DFT results

formula & symmetry & theory & remark & shortest Ni–X distance (X in the first shell) [Å] & first-shell Ni bond distance (max.) [Å] \\
\hline
HfNi3Si4 & Pm & r2SCAN meta-GGA & - & 2.261 & 2.553 \\
Zr4Co3NiSi4 & Pm & r2SCAN meta-GGA & - & 2.339 & 2.533 \\
Y2Ni2Ga3 & C2/m & r2SCAN meta-GGA & - & 2.441 & 2.991 \\
IrNiCu2 & C2/m & r2SCAN meta-GGA & - & 2.545 & 2.602 \\
BaAgNiAl5 & C2/m & r2SCAN meta-GGA & - & 2.306 & 2.518 \\
Ru2NiCu5 & C2/m & r2SCAN meta-GGA & - & 2.443 & 2.986 \\
Sc2IrNi2Pt & C2/c & r2SCAN meta-GGA & - & 2.390 & 3.048 \\
NiAgCu2 & P2/m & r2SCAN meta-GGA & - & 2.603 & 2.667 \\
NiAlCl6 & C2/m & r²SCAN+rVV10 & - & 2.209 & 2.350 \\
Mn6Fe3Co2Ni & Cm & r2SCAN meta-GGA & - & 2.411 & 2.474 \\
CoNi5 & C2/m & DFT (PBEsol) & - & 2.433 & 2.454 \\
Hf4Co2NiPt & Pm & r2SCAN meta-GGA & - & 2.651 & 2.719 \\
wolframite-type NiWO4 & - & r2SCAN meta-GGA & - & 2.033 & 2.064 \\
MnNiV2O7 & C2 & r2SCAN meta-GGA & not the ground state & 2.026 & 2.083 \\
TiWNiAl5 & P2 & r2SCAN meta-GGA & - & 2.630 & 2.879 \\